Simulation summary

* Ir2GeSi (P21/m, No. 11): r2SCAN heat of formation -0.5 eV/atom
* RhU2C2 (I4/mmm, No. 139): PBE heat of formation -0.3 eV/atom
* Mn3Se4 (Cmmm, No. 65): r2SCAN heat of formation -0.8 eV/atom
* silver antimony disulfide (P-1, No. 2): r²SCAN+rVV10 heat of formation -0.3 eV/atom; vs expt.: AgSbS2 (phase not stated): formation enthalpy = -103 kJ/mol (298 K, EMF)
* BiCd2I7 (P-1): r²SCAN+rVV10 heat of formation -0.6 eV/atom
* RuTlO3 (R-3, No. 148): r2SCAN heat of formation -1.1 eV/atom
* MnHgF4 (I41md, No. 109): r2SCAN heat of formation -2.2 eV/atom
* VMo2N2 (I4/mmm): PBE heat of formation -0.4 eV/atom
* Li2Ba6Cd2S9 (P-3m1): r²SCAN+rVV10 heat of formation -1.9 eV/atom
* RbRuOF4 (P4/mmm): r2SCAN heat of formation -2.2 eV/atom
* AlReSi (Fdd2, No. 43): PBE heat of formation -0.4 eV/atom
* AgYSe2 (P212121, No. 19): r2SCAN heat of formation -1.4 eV/atom
* IrSeI (C2/m, No. 12): r²SCAN+rVV10 heat of formation -0.2 eV/atom
* Co3TaB2 (Cmmm, No. 65), without spin polarization: PBE heat of formation -0.5 eV/atom
* florenskyite (FeTiP): PBE heat of formation -1.1 eV/atom
* magnesium tin nitride (P41212, No. 92): r2SCAN heat of formation -0.5 eV/atom